Simulation summary

orthorhombic SnCaSr [Pnma] by r2SCAN => e-ph coupling parameter for 0.05 excess electrons per atom using the r²SCAN functional 0.14, ω_log (r2SCAN, electron doping of 0.05 e/atom) 10.5 meV, superconducting critical temperature T_c at an electron doping of 0.05 per atom (anisotropic theory, r2SCAN) 0.0 K, r2SCAN superconducting T_c for n-type doping of 0.05 electrons/atom 0.0 K
ZnGaON [Pca21] by r2SCAN => e-ph coupling parameter for 0.05 excess electrons per atom using the r²SCAN functional 0.193, ω_log (r2SCAN, electron doping of 0.05 e/atom) 38.9 meV, superconducting critical temperature T_c at an electron doping of 0.05 per atom (anisotropic theory, r2SCAN) 0.0 K, r2SCAN superconducting T_c for n-type doping of 0.05 electrons/atom 0.0 K
orthorhombic HfGeTe₃ [Pnma] by r2SCAN => e-ph coupling parameter for 0.05 excess electrons per atom using the r²SCAN functional 0.57, ω_log (r2SCAN, electron doping of 0.05 e/atom) 6.7 meV, superconducting critical temperature T_c at an electron doping of 0.05 per atom (anisotropic theory, r2SCAN) 1.5 K, r2SCAN superconducting T_c for n-type doping of 0.05 electrons/atom 1.3 K